Computed values

vanadium sulfide VS [P63/mmc, #194], start: r²SCAN
functional: spin-polarised G0W0 from r2SCAN
margin from the conduction edge up to the lowest empty d level by G0W0 from r2SCAN: 0.00 eV

Re2Ni2PbTeO14 [P3, #143], start: r²SCAN
functional: spin-polarised G0W0 from r2SCAN
margin from the conduction edge up to the lowest empty d level by G0W0 from r2SCAN: 1.35 eV